Simulation summary

r²SCAN gives IrLaYZn in No. 216 a unscreened plasma energy of free electrons of 4.69 eV, a lowest plasmon of 12.11 eV, a sunlight absorbed by an opaque piece of 42 %, a daylight through a 10 nm film of 36 % and a mean interband ε2 from 800 to 2500 nm of 39.

r2SCAN+rVV10 gives Br$_4$I$_2$SeTl$_2$ in No. 87 an electron density of states mass of 1.4 m_e, an effective density of conduction states at 300 K of 4.1e+19 per cm³, a distance to the next conduction band of 0.95 eV, a hole mass of 1.4 m_e, a hole density of states mass of 4.6 m_e and an effective density of valence states at 300 K of 2.5e+20 per cm³.

r2SCAN+rVV10 predicts that Cs$_2$Li$_2$Te$_4$Ti in No. 21 has an electron mass (along a) of 1.2 m_e, an electron mass (along c) of 1.8 m_e and an electron mass (along b) of 6.3 m_e.

r²SCAN gives H$_3$LaS$_3$ in No. 176 a calculated band gap of 2.8 eV.

r²SCAN predicts that PtTi$_3$ in No. 223 has a mean interband ε2 from 800 to 2500 nm of 52.

r²SCAN predicts that Ga$_5$RuSc in No. 123 has a nearest neighbours (Ru–Ga) of 2.50 Å, a nearest neighbours (Ga–Ga) of 2.71 Å and a nearest neighbours (Sc–Ga) of 2.89 Å.

r²SCAN predicts that CaCuIrLa in No. 38 has an elastic constant (C44) of 29.9 GPa, an elastic constant (C55) of 31.1 GPa and an elastic constant (C66) of 29.3 GPa.

r²SCAN gives Mg2CuAu9 in P4/mmm a resistivity times mean free path along worst axis of 10.3 ×10⁻¹⁶ Ω m².

r2SCAN + SOC gives AgNO$_3$ in No. 160 a r2SCAN gap with the coupling of 2.05 eV.

r²SCAN predicts that CuNiSb$_2$ in No. 164 has an elastic constant (C11) of 164 GPa, an elastic constant (C12) of 87.8 GPa, an elastic constant (C13) of 62.8 GPa, an elastic constant (C33) of 164 GPa, an elastic constant (C44) of 43.3 GPa and an elastic constant (C14) of 2.8 GPa.

r²SCAN gives CLiN in No. 62 a calculated band gap of 6.1 eV.

r²SCAN predicts that Ca$_2$LaOSn in No. 123 has a states at Fermi level with spin-orbit coupling of 0.58 per eV per atom.

r²SCAN gives Sr2AgGa5 in Cmcm an electrons per atom (filled shells, Ag 4d) of 9.8, a band centre from the Fermi level (filled shells, Ag 4d) of -5.25 eV, an electrons per atom (filled shells, Ga 4s) of 1.2, a band centre from the Fermi level (filled shells, Ga 4s) of -6.26 eV, an electrons per atom (filled shells, Ga 4p) of 2.3 and a band centre from the Fermi level (filled shells, Ga 4p) of -2.97 eV.

r2SCAN+rVV10 gives C$_6$H$_4$Cu$_2$N$_4$S$_2$ in No. 14 an electrons per atom (filled shells, H 1s) of 0.6, a band centre from the valence band top (filled shells, H 1s) of -7.59 eV, an electrons per atom (filled shells, S 3p) of 4.4 and a band centre from the valence band top (filled shells, S 3p) of -4.34 eV.

r²SCAN gives Cs$_3$H$_5$Zn in No. 140 a gap slope with pressure of -152 meV/GPa, a calculated gap slope with log volume of 2.06 eV, a calculated least direct gap slope with log volume of 2.06 eV and a hydrostatic bulk modulus of 13.5 GPa.

r2SCAN+U predicts that alpha-MnO$_3$Sr in No. 194 has a mean Bader charge (Sr) of 1.65 e, a mean Bader charge (Mn) of 1.97 e and a mean Bader charge (O) of -1.21 e.